Computed values

Compound  Space group  Case  Method  Result
Ta₂NbW₄  Cm, #8  neutral tungsten-site vacancy (site 3 of 4), 28-atom supercell  DFT-LDA  mean density of states in a window of roughly ±0.4 eV centred on EF 0.748 states/eV per atom
VZn7  Fm-3m  Hf substituting for V, 1 in 4  DFT-LDA  mean density of states in a window of roughly ±0.4 eV centred on EF 0.508 states/eV per atom
IrRhIn₂  P4/mmm, #123  silver substituting for rhodium, on 1 of 8 sublattice sites  TM  mean density of states in a window of roughly ±0.4 eV centred on EF 0.451 states/eV per atom
TaMo₄S₁₀  Cm, #8  neutral sulfur-site vacancy (site 5 of 10), 30-atom supercell  rev-vdW-DF2  mean density of states in a window of roughly ±0.4 eV centred on EF 0.249 states/eV per atom
La₆SbBi₅  C2/m, #12  -  HSE  mean density of states in a window of roughly ±0.4 eV centred on EF 0.111 states/eV per atom
TiTa₂AlC₂  P6₃/mmc, #194  neutral carbon-site vacancy, 48-atom supercell  GAM  mean density of states in a window of roughly ±0.4 eV centred on EF 0.289 states/eV per atom
Mo5RuIrAl  Pmm2  -  SCAN+rVV10  mean density of states in a window of roughly ±0.4 eV centred on EF 0.569 states/eV per atom
Cu₂ZnGaTe₄  I4̄2m, #121  -  r²SCAN+SOC  mean density of states in a window of roughly ±0.4 eV centred on EF 0.410 states/eV per atom
thiospinel Lu₂FeS₄  -  selenium substituting for sulfur, on 1 of 16 sublattice sites  GGA-PBEsol  mean density of states in a window of roughly ±0.4 eV centred on EF 0.483 states/eV per atom; degree of spin polarisation around EF -97.81 %; net spin magnetisation per cell 16.01 Bohr magnetons; maximum local spin moment 3.231 Bohr magnetons
NbCrTe₅  P2₁/m, #11  -  HISS  mean density of states in a window of roughly ±0.4 eV centred on EF 0.152 states/eV per atom; degree of spin polarisation around EF 16.03 %; maximum local spin moment 3.354 Bohr magnetons
Sc6Se5S  C2/m  neutral Sc-on-Se antisite (site 2 of 3), 36-atom cell  HSE  mean density of states in a window of roughly ±0.4 eV centred on EF 0.378 states/eV per atom
TiNi₄Cu₃  Fmmm, #69  -  DFT-LDA  mean density of states in a window of roughly ±0.4 eV centred on EF 0.627 states/eV per atom
Pt₄Cu₃  I4/mmm, #139  gallium substituting for platinum (site 1 of 2), on 1 of 20 sublattice sites  r²SCAN+SOC  mean density of states in a window of roughly ±0.4 eV centred on EF 0.708 states/eV per atom
Sc₃Pd₂In₄  P3, #143  -  rMS-RPBEl  mean density of states in a window of roughly ±0.4 eV centred on EF 0.397 states/eV per atom
Cu6InO8Cl  Fm-3m  neutral H interstitial, 32-atom cell  SG4  mean density of states in a window of roughly ±0.4 eV centred on EF 0.451 states/eV per atom
L12 VPd₃  -  lutetium substituting for vanadium, on 1 of 8 sublattice sites  r²SCAN  mean density of states in a window of roughly ±0.4 eV centred on EF 0.799 states/eV per atom; degree of spin polarisation around EF 54.60 %; net spin magnetisation per cell 10.4 Bohr magnetons; maximum local spin moment 1.813 Bohr magnetons